Relaxed structures from a DFT study of a Si vacancy near the interface of Al2O3 on 4H-SiC(0001)

They can include metastable forms and reference structures, such as a clean host or a free molecule. Learned potentials proposed many of the starting structures, and made any amorphous part.

A periodic cell (Al50C75H4O81Si74, charge -1, net moment 3 μB), relaxed in r2SCAN:
284
Lattice="11.0974 0 0 -0.4268 11.0892 0 0.2194 0.2714 24.2736" pbc="T T T"
C 8.174 0.786 0.104
C 10.321 3.069 0.222
C 7.308 3.736 0.209
C 4.273 4.427 0.172
C 6.476 6.644 0.22
C 0.43 8.194 0.209
C 5.576 9.614 0.162
C 0.051 0.079 0.29
C 5.164 1.508 0.291
C 3.422 7.501 0.278
C 8.67 8.902 0.256
C 2.58 10.464 0.282
C 2.205 2.324 0.376
C 1.285 5.226 0.381
C 9.452 5.968 0.426
Si 6.476 0.255 0.772
Si 8.6 2.508 0.788
Si 5.6 3.257 0.837
Si 4.732 6.177 0.77
Si 6.882 8.39 0.786
Si 0.452 1.827 0.889
Si 7.723 5.439 0.905
Si 1.697 7.006 0.876
Si 3.918 9.196 0.899
Si 0.864 9.886 0.888
Si 8.991 10.673 0.851
Si 3.487 1.061 0.978
Si 2.631 4.043 1.004
Si 9.905 7.688 0.992
Si 10.697 4.73 1.058
C 6.464 0.287 2.668
C 8.595 2.509 2.719
C 5.599 3.254 2.741
C 4.732 6.212 2.707
C 6.897 8.433 2.705
C 9.013 10.661 2.747
C 3.476 1.047 2.82
C 0.491 1.792 2.78
C 2.614 4.015 2.847
C 7.725 5.465 2.789
C 1.745 6.962 2.781
C 9.872 7.7 2.841
C 3.889 9.197 2.772
C 0.906 9.917 2.777
C 10.709 4.732 2.887
Si 6.884 1.996 3.347
Si 1.763 0.547 3.424
Si 9.866 1.294 3.398
Si 3.911 2.778 3.438
Si 8.983 4.221 3.438
Si 6.015 4.976 3.393
Si 3.042 5.751 3.422
Si 8.149 7.204 3.413
Si 5.18 7.936 3.363
Si 2.187 8.691 3.419
Si 10.285 9.437 3.424
Si 7.294 10.169 3.359
Si 4.366 10.907 3.397
Si 0.905 3.502 3.466
Si 0.052 6.473 3.469
C 1.806 0.544 5.308
C 9.883 1.297 5.292
C 6.835 1.813 5.277
C 3.9 2.771 5.313
C 0.909 3.503 5.335
C 8.97 4.215 5.32
C 6.023 4.943 5.288
C 3.041 5.736 5.31
C 0.048 6.473 5.341
C 8.132 7.245 5.303
C 5.173 7.926 5.268
C 2.21 8.716 5.309
C 10.257 9.453 5.308
C 7.153 10.306 5.284
C 4.541 10.957 5.305
C 6.466 0.301 5.552
Si 3.545 1.039 5.943
Si 0.499 1.772 5.944
Si 8.546 2.456 5.944
Si 5.617 3.188 5.936
Si 2.62 4.004 5.944
Si 7.712 5.487 5.933
Si 4.754 6.203 5.933
Si 9.85 7.718 5.938
Si 6.836 8.498 5.937
Si 3.958 9.207 5.942
Si 0.902 9.925 5.941
Si 8.948 10.694 5.936
Si 10.703 4.725 5.952
Si 1.773 6.973 5.953
C 3.495 1.041 7.812
C 0.487 1.773 7.82
C 8.557 2.492 7.819
C 5.615 3.243 7.81
C 2.62 3.999 7.822
C 10.714 4.729 7.828
C 7.731 5.488 7.81
C 4.751 6.217 7.817
C 1.766 6.953 7.831
C 9.86 7.711 7.811
C 6.855 8.457 7.815
C 3.917 9.189 7.825
C 0.91 9.908 7.82
C 8.981 10.67 7.808
Si 2.214 2.265 8.441
Si 10.268 2.982 8.429
Si 7.31 3.761 8.445
Si 4.339 4.475 8.435
Si 9.437 5.986 8.443
Si 3.484 7.465 8.45
Si 0.475 8.181 8.449
Si 8.56 8.946 8.438
Si 2.63 10.417 8.447
Si 10.702 11.135 8.428
Si 7.987 0.74 8.463
Si 5.282 1.44 8.454
Si 1.332 5.222 8.453
Si 6.455 6.726 8.455
Si 5.632 9.79 8.512
C 5.182 1.546 10.342
C 10.268 2.984 10.315
C 4.332 4.485 10.334
C 9.458 5.999 10.318
C 0.483 8.165 10.348
C 8.568 8.938 10.324
C 10.721 11.116 10.316
C 8.11 0.779 10.382
C 2.2 2.276 10.355
C 7.322 3.793 10.37
C 1.331 5.204 10.361
C 6.469 6.704 10.35
C 3.458 7.446 10.355
C 5.585 9.656 10.439
C 2.612 10.424 10.362
Si 0.473 1.76 10.895
Si 8.553 2.498 10.896
Si 5.623 3.263 10.924
Si 2.628 4 10.94
Si 10.692 4.723 10.939
Si 4.764 6.218 10.943
Si 0.905 9.888 10.945
Si 8.991 10.658 10.911
Si 6.406 0.299 11.035
Si 3.492 1.067 10.963
Si 7.788 5.533 11.032
Si 1.754 6.919 10.96
Si 9.856 7.723 10.957
Si 6.872 8.421 11.018
Si 3.876 9.165 10.973
H 0.503 1.713 12.373
H 4.722 6.185 12.438
O 10.593 4.662 12.526
O 8.438 2.462 12.571
O 5.614 3.21 12.607
O 2.776 4.021 12.628
O 1.836 6.872 12.631
O 9.756 7.892 12.619
O 6.925 8.267 12.619
O 3.722 9.257 12.637
O 0.882 9.697 12.599
O 9.085 10.728 12.554
O 6.183 0.383 12.677
O 3.619 1.158 12.653
O 8.022 5.677 12.675
Al 4.23 10.846 13.494
Al 4.022 2.92 13.553
Al 9.336 4.114 13.636
Al 8.136 7.417 13.561
Al 9.568 1.057 13.749
Al 6.898 2.346 13.742
Al 2.025 8.502 13.658
Al 10.17 9.448 13.678
Al 2.55 5.439 13.912
O 10.321 2.634 14.139
O 10.477 11.133 14.424
O 7.972 1.031 14.619
O 5.126 1.962 14.649
O 7.727 3.762 14.603
O 8.716 8.904 14.624
O 2.716 10.165 14.621
O 3.931 4.411 14.727
O 2.879 7.099 14.727
O 0.482 8.778 14.771
O 2.024 1.688 14.905
Al 1.091 11.062 14.87
O 1.265 4.566 14.956
O 9.755 5.238 15.041
Al 0.701 2.818 15.051
O 7.621 6.824 15.244
O 5.146 10.474 15.158
Al 7.943 5.137 15.719
Al 6.686 11.188 15.784
Al 0.131 5.503 15.964
Al 3.818 9.624 16.077
Al 8.148 8.387 16.218
Al 4.732 1.381 16.25
Al 4.434 4.404 16.412
Al 2.835 7.17 16.482
O 10.95 2.403 16.636
O 0.967 6.9 16.622
Al 0.369 8.628 16.591
O 0.581 10.675 16.621
O 6.22 4.396 16.765
O 4.53 8.009 16.825
O 6.392 1.386 16.902
O 2.31 8.888 16.863
O 7.367 10.017 16.901
O 3.466 11.129 17.047
O 4.045 2.785 17.137
O 9.702 8.464 17.156
O 8.879 5.069 17.314
O 3.246 5.544 17.267
Al 0.225 0.947 17.544
O 0.337 4.717 17.629
Al 6.841 2.957 17.685
Al 10.029 3.58 17.747
O 7.289 7.45 17.72
Al 1.91 10.448 17.865
O 8.52 2.632 18.082
Al 5.624 7.78 18.204
O 1.829 1.111 18.376
Al 1.869 5.179 18.407
Al 8.64 6.478 18.357
O 9.649 11.239 18.535
Al 3.269 2.121 18.574
O 0.578 9.073 18.625
Al 7.121 10.315 18.683
O 5.54 9.485 18.887
Al 9.898 9.071 18.979
O 10.614 2.642 19.242
O 2.37 3.566 19.199
Al 9.143 1.473 19.395
O 6.156 3.461 19.356
O 9.821 7.236 19.421
O 2.683 10.014 19.366
O 4.594 1.194 19.476
O 5.355 6.459 19.514
O 7.365 0.813 19.554
O 8.185 9.299 19.61
O 1.687 6.441 19.681
Al 4.302 10.476 19.667
O 8.131 5.508 19.764
Al 1.778 8.421 19.834
Al 6.47 5.116 19.941
Al 1.004 2.843 20.108
Al 5.915 2.05 20.451
O 3.382 8.131 20.597
Al 9.431 6.283 20.923
O 10.206 9.706 20.938
O 1.514 1.37 21.034
Al 4.424 6.892 21.061
O 9.617 1.164 21.194
O 0.681 4.183 21.191
Al 1.506 5.814 21.429
Al 8.521 9.185 21.407
O 4.516 10.328 21.431
Al 11.154 0.264 21.485
O 1.365 9.081 21.523
O 4.419 2.559 21.6
O 3.421 5.469 21.597
O 11.02 6.843 21.734
O 8.282 7.395 21.71
O 7.204 2.341 21.784
O 6.446 5.145 21.779
O 5.73 7.878 21.847
O 9.251 4.688 22.013
Al 3.026 9.332 22.039
O 7.273 10.36 21.96
Al 2.978 1.443 22.124
Al 8.262 0.944 22.373
Al 7.658 3.956 22.519
Al -0.001 8.516 22.539
Al 5.757 9.597 22.478
Al 3.934 4.065 22.618
Al 6.883 6.784 22.569
Al 10.847 4.203 22.74
O 2.753 10.96 23.026
O 0.393 0.357 23.137
O 3.515 8.033 23.119
O 9.371 9.147 23.112
O 2.597 2.821 23.172
O 1.23 5.262 23.222
H 5.345 1.783 23.472
H 9.724 6.286 23.612

A periodic cell (Al50C75H4O81Si74, charge +2), relaxed in HSE06:
284
Lattice="11.0974 0 0 -0.4268 11.0892 0 0.2194 0.2714 24.2736" pbc="T T T"
C 8.172 0.792 0.104
C 10.318 3.077 0.232
C 7.306 3.741 0.216
C 4.274 4.432 0.185
C 6.474 6.649 0.229
C 0.424 8.204 0.211
C 5.573 9.614 0.17
C 0.047 0.085 0.292
C 5.16 1.516 0.299
C 3.419 7.512 0.292
C 8.665 8.906 0.256
C 2.578 10.474 0.275
C 2.208 2.331 0.373
C 1.28 5.23 0.371
C 9.45 5.973 0.435
Si 6.474 0.258 0.74
Si 8.598 2.514 0.775
Si 5.6 3.264 0.831
Si 4.729 6.184 0.766
Si 6.882 8.396 0.779
Si 8.987 10.676 0.843
Si 0.453 1.834 0.878
Si 7.722 5.445 0.901
Si 1.689 7.011 0.867
Si 3.911 9.208 0.897
Si 0.863 9.891 0.882
Si 3.483 1.066 0.978
Si 2.626 4.051 0.998
Si 9.904 7.696 0.986
Si 10.696 4.736 1.056
C 6.462 0.293 2.651
C 8.591 2.513 2.732
C 4.729 6.214 2.712
C 6.892 8.439 2.72
C 3.477 1.05 2.836
C 0.492 1.796 2.781
C 5.599 3.255 2.757
C 2.61 4.02 2.849
C 7.722 5.471 2.796
C 1.741 6.967 2.783
C 9.87 7.705 2.848
C 3.887 9.205 2.791
C 0.902 9.922 2.783
C 9.008 10.667 2.761
C 10.706 4.737 2.894
Si 6.883 1.996 3.298
Si 5.175 7.933 3.349
Si 7.289 10.176 3.31
Si 1.757 0.549 3.414
Si 9.872 1.301 3.384
Si 3.903 2.789 3.425
Si 8.982 4.231 3.429
Si 6.013 4.984 3.384
Si 3.036 5.755 3.412
Si 8.15 7.208 3.403
Si 2.178 8.693 3.409
Si 10.284 9.438 3.414
Si 4.367 10.913 3.353
Si 0.903 3.508 3.457
Si 0.049 6.478 3.461
C 1.812 0.547 5.309
C 9.892 1.305 5.288
C 6.823 1.773 5.296
C 3.891 2.781 5.311
C 0.905 3.509 5.335
C 8.961 4.215 5.32
C 6.021 4.938 5.288
C 3.035 5.74 5.308
C 0.041 6.479 5.34
C 8.125 7.255 5.301
C 5.166 7.918 5.263
C 2.208 8.723 5.309
C 10.247 9.462 5.308
C 7.119 10.342 5.298
C 4.58 10.973 5.321
C 6.461 0.304 5.447
Si 3.541 1.058 5.912
Si 0.509 1.782 5.933
Si 8.561 2.458 5.914
Si 5.6 3.194 5.906
Si 2.609 4.016 5.934
Si 10.701 4.731 5.941
Si 7.708 5.492 5.92
Si 4.744 6.194 5.918
Si 1.766 6.975 5.942
Si 9.846 7.722 5.927
Si 6.82 8.492 5.902
Si 3.956 9.193 5.907
Si 0.895 9.929 5.929
Si 8.954 10.713 5.905
C 3.514 1.023 7.798
C 0.489 1.77 7.814
C 8.533 2.494 7.804
C 5.633 3.229 7.796
C 2.619 3.999 7.818
C 10.705 4.73 7.821
C 7.728 5.501 7.799
C 4.752 6.216 7.806
C 1.761 6.959 7.823
C 9.855 7.716 7.801
C 6.86 8.488 7.792
C 3.912 9.211 7.805
C 0.895 9.91 7.81
C 8.948 10.67 7.792
Si 10.281 2.993 8.434
Si 4.325 4.486 8.444
Si 9.436 5.993 8.444
Si 8.575 8.936 8.442
Si 10.709 11.139 8.438
Si 8.134 0.795 8.498
Si 5.166 1.559 8.49
Si 2.205 2.278 8.451
Si 7.312 3.79 8.461
Si 1.326 5.224 8.462
Si 6.45 6.719 8.454
Si 3.468 7.446 8.454
Si 0.467 8.179 8.452
Si 5.584 9.624 8.531
Si 2.599 10.413 8.456
C 5.178 1.552 10.32
C 10.262 2.983 10.305
C 4.331 4.488 10.33
C 9.452 6.007 10.308
C 6.46 6.718 10.326
C 3.454 7.449 10.341
C 0.477 8.162 10.336
C 8.567 8.944 10.311
C 10.717 11.117 10.312
C 8.103 0.785 10.352
C 2.201 2.278 10.35
C 7.319 3.808 10.367
C 1.324 5.203 10.362
C 5.58 9.661 10.38
C 2.602 10.425 10.351
Si 0.469 1.763 10.898
Si 8.549 2.521 10.915
Si 5.626 3.282 10.944
Si 10.678 4.728 10.938
Si 4.762 6.227 10.941
Si 8.997 10.652 10.921
Si 6.398 0.295 11.019
Si 3.475 1.059 10.976
Si 2.625 4.005 10.955
Si 7.783 5.56 11.035
Si 1.746 6.922 10.969
Si 9.854 7.724 10.964
Si 6.882 8.421 11.006
Si 3.858 9.167 10.97
Si 0.897 9.874 10.956
H 0.502 1.723 12.37
H 4.741 6.201 12.428
O 10.547 4.655 12.513
O 9.063 10.746 12.542
O 6.166 0.331 12.626
O 3.631 1.151 12.636
O 8.424 2.446 12.56
O 5.608 3.192 12.602
O 2.784 4.017 12.626
O 7.969 5.748 12.649
O 1.834 6.879 12.622
O 9.741 7.907 12.607
O 6.905 8.306 12.595
O 3.761 9.261 12.607
O 0.886 9.67 12.589
Al 4.237 10.82 13.502
Al 4.008 2.9 13.581
Al 8.102 7.438 13.563
Al 9.379 4.084 13.692
Al 1.992 8.474 13.694
Al 10.175 9.423 13.708
Al 9.57 1.03 13.773
Al 6.909 2.375 13.78
Al 2.555 5.413 13.953
O 10.341 2.602 14.129
O 10.498 11.111 14.396
O 7.959 1.03 14.605
O 5.145 1.95 14.638
O 7.752 3.782 14.583
O 8.695 8.912 14.613
O 2.714 10.139 14.593
O 3.933 4.388 14.733
O 2.868 7.078 14.725
O 0.469 8.75 14.776
O 2.044 1.692 14.862
Al 1.104 11.068 14.889
O 1.262 4.549 14.955
Al 0.713 2.801 15.067
O 9.776 5.215 15.059
O 5.146 10.468 15.143
O 7.636 6.823 15.237
Al 7.956 5.143 15.734
Al 6.685 11.181 15.785
Al 0.144 5.488 15.991
Al 3.821 9.616 16.077
Al 8.154 8.385 16.225
Al 4.748 1.379 16.255
Al 4.447 4.393 16.424
Al 2.841 7.163 16.488
O 10.965 2.387 16.634
O 0.979 6.888 16.631
Al 0.378 8.615 16.61
O 0.589 10.689 16.62
O 6.239 4.375 16.75
O 4.526 8.009 16.824
O 2.305 8.886 16.839
O 6.408 1.385 16.893
O 7.368 10.014 16.898
O 3.469 11.125 17.024
O 4.056 2.775 17.139
O 9.709 8.461 17.149
O 8.892 5.068 17.322
O 3.257 5.534 17.263
Al 0.239 0.952 17.584
O 0.352 4.699 17.637
Al 6.859 2.95 17.695
O 7.296 7.448 17.711
Al 10.045 3.567 17.753
Al 1.92 10.442 17.86
O 8.539 2.624 18.089
Al 5.633 7.783 18.197
O 1.852 1.095 18.393
Al 1.884 5.167 18.413
Al 8.645 6.48 18.364
O 9.661 11.215 18.546
Al 3.282 2.114 18.582
O 0.581 9.07 18.623
Al 7.127 10.312 18.684
O 5.549 9.48 18.891
Al 9.897 9.076 18.969
O 10.647 2.601 19.226
O 2.381 3.555 19.207
O 2.708 9.974 19.34
Al 9.156 1.454 19.395
O 6.17 3.461 19.357
O 9.819 7.247 19.424
O 4.603 1.186 19.484
O 5.362 6.457 19.507
O 7.374 0.813 19.555
O 8.194 9.307 19.616
O 1.696 6.43 19.682
Al 4.31 10.467 19.671
O 8.137 5.516 19.772
Al 1.778 8.419 19.84
Al 6.48 5.117 19.941
Al 1.018 2.834 20.118
Al 5.928 2.047 20.445
O 3.361 8.112 20.637
Al 9.431 6.297 20.924
Al 4.427 6.877 21.04
O 10.206 9.69 20.982
O 1.521 1.367 21.061
O 9.625 1.154 21.197
O 0.682 4.174 21.201
Al 1.507 5.81 21.422
Al 8.512 9.185 21.409
O 4.499 10.32 21.438
Al 11.16 0.258 21.498
O 1.366 9.107 21.526
O 4.425 2.555 21.611
O 3.423 5.469 21.613
O 11.026 6.844 21.739
O 8.28 7.399 21.721
O 7.207 2.34 21.791
O 6.444 5.142 21.784
O 5.717 7.863 21.856
O 9.248 4.698 22.026
Al 3.023 9.325 22.045
O 7.26 10.354 21.972
Al 2.995 1.441 22.128
Al 8.26 0.939 22.355
Al 7.66 3.957 22.511
Al -0.017 8.536 22.515
Al 5.741 9.582 22.474
Al 3.946 4.063 22.613
Al 6.881 6.779 22.565
Al 10.841 4.218 22.736
O 9.348 9.141 23.139
O 2.761 10.965 23.058
O 0.372 0.34 23.157
O 2.622 2.809 23.198
O 1.224 5.261 23.235
O 3.533 8.077 23.164
H 5.33 1.806 23.48
H 9.724 6.29 23.62

A periodic cell (Al50C75H4O81Si74, charge +2), relaxed in HSE06:
284
Lattice="11.0974 0 0 -0.4268 11.0892 0 0.2194 0.2714 24.2736" pbc="T T T"
C 8.172 0.791 0.104
C 10.318 3.077 0.232
C 7.306 3.74 0.216
C 4.274 4.431 0.184
C 6.474 6.649 0.229
C 0.425 8.203 0.21
C 5.574 9.614 0.169
C 0.047 0.085 0.291
C 5.16 1.516 0.298
C 3.419 7.511 0.291
C 8.665 8.905 0.255
C 2.578 10.474 0.274
C 2.209 2.331 0.372
C 1.28 5.23 0.371
C 9.451 5.973 0.434
Si 6.474 0.258 0.74
Si 8.598 2.513 0.775
Si 5.6 3.263 0.831
Si 4.729 6.184 0.766
Si 6.882 8.395 0.779
Si 8.987 10.676 0.843
Si 0.453 1.834 0.878
Si 7.722 5.445 0.901
Si 1.689 7.011 0.867
Si 3.911 9.208 0.896
Si 0.863 9.891 0.881
Si 3.483 1.066 0.977
Si 2.626 4.051 0.997
Si 9.904 7.695 0.986
Si 10.696 4.736 1.056
C 6.462 0.293 2.651
C 8.591 2.513 2.732
C 4.729 6.214 2.712
C 6.892 8.439 2.719
C 3.477 1.05 2.835
C 0.492 1.796 2.781
C 5.6 3.255 2.757
C 2.61 4.02 2.848
C 7.722 5.471 2.795
C 1.741 6.967 2.783
C 9.87 7.705 2.847
C 3.888 9.205 2.79
C 0.903 9.922 2.782
C 9.008 10.667 2.761
C 10.706 4.736 2.893
Si 6.883 1.996 3.297
Si 5.175 7.933 3.349
Si 7.289 10.176 3.31
Si 1.758 0.549 3.414
Si 9.873 1.301 3.383
Si 3.903 2.789 3.425
Si 8.982 4.231 3.428
Si 6.014 4.984 3.383
Si 3.036 5.755 3.412
Si 8.15 7.208 3.402
Si 2.178 8.693 3.409
Si 10.284 9.438 3.413
Si 4.368 10.913 3.353
Si 0.903 3.508 3.457
Si 0.049 6.477 3.46
C 1.813 0.547 5.308
C 9.892 1.305 5.288
C 6.823 1.773 5.295
C 3.891 2.781 5.31
C 0.906 3.509 5.334
C 8.961 4.215 5.32
C 6.021 4.938 5.288
C 3.035 5.74 5.307
C 0.042 6.479 5.34
C 8.125 7.254 5.301
C 5.167 7.918 5.263
C 2.208 8.723 5.308
C 10.247 9.462 5.307
C 7.119 10.342 5.298
C 4.58 10.973 5.321
C 6.461 0.304 5.447
Si 3.541 1.058 5.912
Si 0.51 1.781 5.932
Si 8.561 2.458 5.913
Si 5.6 3.194 5.906
Si 2.609 4.016 5.934
Si 10.701 4.731 5.941
Si 7.708 5.492 5.919
Si 4.745 6.194 5.918
Si 1.766 6.975 5.942
Si 9.847 7.722 5.926
Si 6.82 8.492 5.901
Si 3.956 9.193 5.907
Si 0.895 9.929 5.929
Si 8.955 10.713 5.904
C 3.514 1.023 7.797
C 0.49 1.77 7.814
C 8.533 2.494 7.804
C 5.633 3.229 7.796
C 2.619 3.999 7.818
C 10.705 4.73 7.82
C 7.728 5.501 7.798
C 4.752 6.216 7.806
C 1.762 6.959 7.823
C 9.855 7.716 7.8
C 6.86 8.488 7.791
C 3.912 9.211 7.805
C 0.895 9.91 7.81
C 8.948 10.67 7.792
Si 10.282 2.993 8.434
Si 4.325 4.486 8.444
Si 9.436 5.993 8.444
Si 8.575 8.936 8.442
Si 10.71 11.139 8.437
Si 8.134 0.795 8.498
Si 5.166 1.559 8.49
Si 2.205 2.278 8.451
Si 7.313 3.79 8.461
Si 1.326 5.224 8.461
Si 6.45 6.718 8.453
Si 3.468 7.446 8.454
Si 0.467 8.179 8.452
Si 5.584 9.624 8.531
Si 2.599 10.413 8.456
C 5.178 1.552 10.32
C 10.262 2.983 10.305
C 4.331 4.488 10.33
C 9.452 6.007 10.308
C 6.461 6.718 10.325
C 3.454 7.449 10.341
C 0.477 8.162 10.336
C 8.567 8.944 10.311
C 10.717 11.116 10.312
C 8.103 0.785 10.352
C 2.201 2.278 10.35
C 7.319 3.808 10.367
C 1.324 5.203 10.362
C 5.58 9.661 10.38
C 2.602 10.425 10.35
Si 0.469 1.763 10.898
Si 8.549 2.521 10.915
Si 5.626 3.282 10.944
Si 10.678 4.728 10.938
Si 4.762 6.227 10.941
Si 8.997 10.652 10.921
Si 6.397 0.295 11.019
Si 3.475 1.059 10.976
Si 2.625 4.005 10.955
Si 7.783 5.56 11.034
Si 1.746 6.921 10.969
Si 9.855 7.724 10.964
Si 6.882 8.421 11.006
Si 3.858 9.167 10.97
Si 0.897 9.874 10.955
H 0.502 1.722 12.37
H 4.742 6.202 12.427
O 10.547 4.655 12.513
O 9.064 10.745 12.542
O 6.167 0.331 12.626
O 3.631 1.15 12.636
O 8.423 2.445 12.56
O 5.608 3.192 12.602
O 2.784 4.017 12.626
O 7.969 5.747 12.649
O 1.834 6.878 12.622
O 9.741 7.907 12.607
O 6.904 8.306 12.595
O 3.761 9.261 12.606
O 0.886 9.669 12.588
Al 4.237 10.82 13.502
Al 4.008 2.9 13.582
Al 8.103 7.438 13.563
Al 9.379 4.084 13.691
Al 1.992 8.474 13.695
Al 10.175 9.423 13.708
Al 9.57 1.03 13.773
Al 6.909 2.375 13.78
Al 2.554 5.413 13.953
O 10.341 2.602 14.129
O 10.498 11.111 14.395
O 7.959 1.03 14.605
O 5.145 1.95 14.638
O 7.752 3.782 14.583
O 8.695 8.912 14.613
O 2.714 10.139 14.593
O 3.933 4.388 14.734
O 2.868 7.078 14.725
O 0.469 8.75 14.776
O 2.045 1.692 14.862
Al 1.105 11.069 14.889
O 1.262 4.549 14.955
Al 0.713 2.801 15.067
O 9.776 5.215 15.059
O 5.146 10.467 15.143
O 7.636 6.823 15.237
Al 7.956 5.143 15.734
Al 6.684 11.182 15.785
Al 0.144 5.488 15.991
Al 3.821 9.616 16.077
Al 8.154 8.385 16.225
Al 4.748 1.379 16.256
Al 4.447 4.393 16.424
Al 2.841 7.163 16.488
O 10.965 2.387 16.634
O 0.979 6.888 16.631
Al 0.378 8.615 16.61
O 0.589 10.69 16.62
O 6.239 4.375 16.75
O 4.526 8.009 16.824
O 2.305 8.886 16.839
O 6.408 1.385 16.893
O 7.368 10.014 16.897
O 3.469 11.125 17.024
O 4.056 2.775 17.139
O 9.709 8.461 17.149
O 8.892 5.068 17.322
O 3.257 5.534 17.263
Al 0.239 0.953 17.585
O 0.353 4.698 17.637
Al 6.859 2.95 17.695
O 7.295 7.448 17.71
Al 10.044 3.567 17.753
Al 1.92 10.442 17.86
O 8.539 2.624 18.089
Al 5.633 7.783 18.197
O 1.852 1.095 18.393
Al 1.884 5.166 18.413
Al 8.645 6.48 18.364
O 9.661 11.215 18.546
Al 3.282 2.114 18.582
O 0.581 9.07 18.623
Al 7.127 10.312 18.684
O 5.549 9.48 18.891
Al 9.897 9.075 18.969
O 10.647 2.6 19.226
O 2.381 3.555 19.208
O 2.708 9.974 19.34
Al 9.156 1.454 19.395
O 6.17 3.461 19.356
O 9.819 7.247 19.424
O 4.603 1.185 19.483
O 5.362 6.456 19.506
O 7.374 0.812 19.555
O 8.194 9.307 19.616
O 1.696 6.43 19.682
Al 4.31 10.467 19.67
O 8.136 5.516 19.772
Al 1.778 8.419 19.839
Al 6.48 5.116 19.941
Al 1.018 2.833 20.118
Al 5.928 2.047 20.445
O 3.362 8.113 20.636
Al 9.431 6.296 20.924
Al 4.427 6.877 21.039
O 10.206 9.69 20.982
O 1.521 1.367 21.06
O 9.625 1.154 21.197
O 0.682 4.174 21.2
Al 1.507 5.81 21.422
Al 8.512 9.185 21.409
O 4.5 10.321 21.438
Al 11.16 0.258 21.498
O 1.366 9.106 21.525
O 4.426 2.555 21.61
O 3.423 5.469 21.612
O 11.025 6.843 21.738
O 8.28 7.399 21.721
O 7.207 2.339 21.79
O 6.444 5.142 21.783
O 5.717 7.862 21.855
O 9.247 4.698 22.026
Al 3.024 9.325 22.044
O 7.26 10.353 21.971
Al 2.995 1.441 22.127
Al 8.26 0.939 22.355
Al 7.659 3.957 22.511
Al -0.017 8.535 22.514
Al 5.741 9.582 22.473
Al 3.947 4.063 22.612
Al 6.881 6.779 22.564
Al 10.84 4.218 22.736
O 9.348 9.141 23.139
O 2.76 10.964 23.056
O 0.372 0.34 23.156
O 2.622 2.809 23.197
O 1.224 5.261 23.235
O 3.533 8.077 23.163
H 5.331 1.805 23.479
H 9.724 6.29 23.619
